Calculated properties

With r2SCAN+rVV10, we obtain for an isolated Bi adatom on Ir(100) a distance to the closest Ir atom at the energetically most favorable site of 2.78 Å, a z_ad − z_top(clean) at the lowest-energy site of 2.02 Å, a net Bader charge at the lowest-energy adsorption site of 0.59 e and a Hirshfeld spin moment (absolute value) of the adsorbed atom at its global-minimum adsorption site of 0.00 μ_B.